Computed values

B2GP-PLYP-D3(BJ)//ωB97X-D3(BJ) run on gaseous WCl5(AsH3), name: (arsine)pentachlorotungsten (remark: not checked against measurements; an electronic state is unsure) finished: first VDE of the corresponding monoanion = 3.45 eV
HSE06 ΔSCF on r2SCAN+rVV10 geometries run on dried amorphous SiO2, with strained, exposed Si and 1.4 free OH per nm², F atom (bonded to Si of the surface) of reacted XeF2 (split into FXe (on O) and F (on Si)), coverage 0.69 per nm² (remark: its lab check passed, but had no case like this; one small patch, and a learned potential made the glass; the surface is metastable, as it has a lower form; other products may be lower) finished: F 1s core-electron binding energy (CEBE) from the adsorbate-free substrate's vacuum level on a scale anchored to one measured line = 692.75 eV
r2SCAN on HSE06 geometries run on hexagonal gallium nitride, Al_Ga-V_Ga complex, charge -2, spin 1/2, about C1 symmetry, nucleus: N with 4 Ga at 1.95 to 1.97 Å, 2.97 Å from the atom with the most spin finished: ¹⁴N quadrupole coupling constant e²qQ/h = -0.09 MHz, Voronoi spin population of the atom = 0.036 electrons
harmonic transition-state theory on rev-vdW-DF2 run on loss of one Br atom from adsorbed Al(CH3)Br to the Mo(111) surface, leaving Al(CH3)* and Br* (remark: this method missed its lab check on barriers) finished: log10 of the forward rate constant in s⁻¹ at 200 °C = 11.0, log10 of the forward rate constant in s⁻¹ at 300 °C = 11.2, log10 of the forward rate constant in s⁻¹ at 400 °C = 11.4, log₁₀(k_−1/s⁻¹), reverse step, per site with θ = 1 for each reacting adsorbate, T = 300 °C = 7.6